{"formula": "Sn4Se3SC4N4F4", "sg": "Pm", "case": "-0.75% biaxial strain in the (001) plane", "xc": "r²SCAN+rVV10", "longest distance from F to its first shell of neighbours [Å]": 2.543, "strain normal to the (001) plane [%]": 1.196}
{"formula": "Ba2NaO6Br", "sg": "Fm-3m", "xc": "DFT (PBEsol)", "remark": "doubtful", "static dielectric constant": 12.5}
{"formula": "ZnPd2RuSc4", "sg": "R-3m", "xc": "MACE-MPA-0 (machine-learned potential)", "bulk modulus [GPa]": 96}
{"formula": "C4H4P8", "sg": "P2_1/c", "xc": "r²SCAN+D3(BJ)", "calculated band gap [eV]": 0.00}